Simulation summary

We ran PBE on monoclinic Cr3PdSi6 (C2/m, #12) and found that its mean atomic volume is 14 Å³ per atom.
When rhombohedral KAsO2 (R-3m, #166) is calculated with MACE-MPA-0 (machine-learned potential), the minimum optical phonon frequency ω_min at the Γ point (imaginary modes negative) is -191.0 cm⁻¹.